At the VASP (PBE, full mesh) level, tellurium impurity in 1.9-µm-thick silicon with a doping concentration of 1×10^16 cm^-3 shows an E − E_VBM of the first defect level of 0.518 eV, an energy distance from the last level up to the conduction band of 0.352 eV and a common logarithm of the dark current of -17.3 A/cm².